First-principles data

Crystal	Symmetry	System	Functional	V/N [Å³/atom]
monoclinic YSc₄InN₆	C2/m	-	r²SCAN	12.2
InSbSe3	R3m	-1.5% biaxial strain in the (0001) plane	MACE-MPA-0+D3(BJ) (machine-learned potential)	25.1
MnRu3B2C2	P-6m2	-	SevenNet-l3i5 (machine-learned potential)	10.0
orthorhombic Fe₃NiO₄	Pmmm	+2% isotropic strain within the (001) plane	PET-OMat-S (machine-learned potential)	10.5